Calculated properties

- Cl/Si(100) at a coverage of 10.2 atoms/nm² (starting from the clean p(2×2) buckled-dimer surface), one impact of a neutral 50 eV Ar atom, 0° incidence, aimed 0.1 Å from the midpoint of the widest opening between the uppermost atoms, line of flight 0.29 Å from a Cl atom lying 1.1 Å beneath the top and 0.60 Å from a Si atom lying 3.0 Å beneath the top, T$_{slab}$ = 0 K: r²SCAN molecular dynamics (remark: one trajectory, not a mean) nearest approach of the impinging particle to any chlorine atom 1.36 Å, nearest approach of the impinging particle to any silicon atom 2.93 Å, largest kinetic energy acquired by a recoiling Si atom of the target 16.47 eV, largest kinetic energy acquired by a recoiling Cl atom of the target 33.74 eV